Simulation summary

zinc-blende AlP (F4̄3m, No. 216), point defect Mgᵢ, charge state +2 by HSE06 (partly with r²SCAN force constants) + T-matrix (remark: not checked against measurements; the defect's scattering is probably a little low; a charged defect's resonance can depend on the cell's size) → ν_res, lowest resonant scattering frequency of phonons, sharp or broad, from phase shifts 6.4 THz
rutile SnO₂, point defect Al_Sn, uncharged, spin magnetic moment 1 μB by HSE06 (partly with r²SCAN force constants) + T-matrix (remark: not checked against measurements; leaves out scattering by the defect's spin or reorientation) → ν_res, lowest resonant scattering frequency of phonons, sharp or broad, from phase shifts 4.2 THz
4H-SiC (P6₃mc, No. 186), point defect Nb_Si, 4H, Si(k) site, q = +1 by r²SCAN + T-matrix (remark: not checked against measurements; the defect's scattering is probably a little low; a charged defect's resonance can depend on the cell's size) → ν_res, lowest resonant scattering frequency of phonons, sharp or broad, from phase shifts 4.7 THz
α-Al₂O₃, point defect Sr_Al, charge state -1, Sr relaxed off-center by PBEsol (partly with r²SCAN force constants) + T-matrix (remark: not checked against measurements; the defect's scattering is probably a little low; a charged defect's resonance can depend on the cell's size) → ν_res, lowest resonant scattering frequency of phonons, sharp or broad, from phase shifts 3.6 THz
zinc-blende InP, point defect Oᵢ, neutral charge state by r²SCAN + T-matrix (remark: not checked against measurements; rough, as an atom is too loosely held to be harmonic) → ν_res, lowest resonant scattering frequency of phonons, sharp or broad, from phase shifts 0.90 THz
wurtzite ZnO, point defect Zr_Zn, charge state +2 by HSE06 (partly with r²SCAN force constants) + T-matrix (remark: not checked against measurements; the defect's scattering is probably a little low; a charged defect's resonance can depend on the cell's size; the change in the bonds probably reaches beyond the atoms calculated) → ν_res, lowest resonant scattering frequency of phonons, sharp or broad, from phase shifts 1.9 THz
α-Ge, point defect Cr_Ge, q = -1, 3 unpaired spins by r²SCAN + T-matrix (remark: not checked against measurements; leaves out scattering by the defect's spin or reorientation) → ν_res, lowest resonant scattering frequency of phonons, sharp or broad, from phase shifts 1.1 THz
MgO (Fm-3m), Zr on Mg's site, charge +1, 1 unpaired electron by PBEsol (partly with r²SCAN force constants) + T-matrix (remark: not checked against measurements; the defect's scattering is probably a little low; a charged defect's resonance can depend on the cell's size; leaves out scattering by the defect's spin or reorientation; sensitive to a small gap between the defect's levels) → ν_res, lowest resonant scattering frequency of phonons, sharp or broad, from phase shifts 5.1 THz